At the HSE06-D3(BJ)//r²SCAN+rVV10 level, tetrakis(dimethylamido)hafnium adsorbed on a full inhibitor layer of dichlorodimethylsilane (bound by SiMe2Cl2 + H* → SiC2H6Cl* + HCl; 3.3 per nm²) on amorphous HfO2 with 6.7 OH/nm² (surface cell area 1.19 nm²) (remark: not checked against measurements; one patch of a glass that a learned potential made) shows a molecular adsorption energy (negative if bound) of -0.78 eV.
According to r²SCAN+rVV10, MoCl5 adsorbed on a full inhibitor layer of benzoic acid (bound by PhCOOH + OH* → C7H5O2* + H2O; 3.4 per nm²) on amorphous SiO2 with 4.1 OH/nm² (surface cell area 1.45 nm²) (remark: not checked against measurements; one patch of a glass that a learned potential made; the slab has a lower form) has a molecular adsorption energy (negative if bound) of -0.72 eV.
At the rev-vdW-DF2//r²SCAN+rVV10 level, WF6 adsorbed on a full inhibitor layer of acetylacetone (enol) (bound by Hacac → C5H7O2* + ½ H2; 2.7 per nm²) on clean tungsten (110) surface (surface cell area 1.48 nm²) (remark: not checked against measurements; the adsorbed precursor is ionized, so this holds only at about one per cell) shows a molecular adsorption energy (negative if bound) of -0.65 eV.
At the r²SCAN+rVV10 level, H2O adsorbed on a full inhibitor layer of 1,3-dimethylimidazol-2-ylidene (bound by IMe → C5H7N2* + ½ H2; 3.8 per nm²) on clean ruthenium (0001) surface (surface cell area 1.57 nm²) (remark: this method missed its lab check on layers' densities and losses) shows a molecular adsorption energy (negative if bound) of -0.53 eV.